Calculated properties

We ran r2SCAN on gurimite (barium orthovanadate) and found that its density ρ is 5.16 g/cm^3, its E_hull (compound itself excluded from the hull) is -141 meV atom⁻¹ and its atomisation energy per atom is 6.08 eV atom⁻¹. In experiments on Ba3V2O8 (R-3m), the density is 5.14 g/cm³.

When BaSr2Si3N6 (#14) is calculated with r2SCAN+rVV10, the density ρ is 4.71 g/cm^3, the E_hull (compound itself excluded from the hull) is 6 meV atom⁻¹ and the atomisation energy per atom is 5.56 eV atom⁻¹.